{"compound": "germanium adatom on aluminum (110)", "method": "r2SCAN+rVV10", "remark": "not checked against measurements", "adatom adsorption energy, E_ads = E(slab+atom) − E(slab) − E(atom) [eV]": -4.614}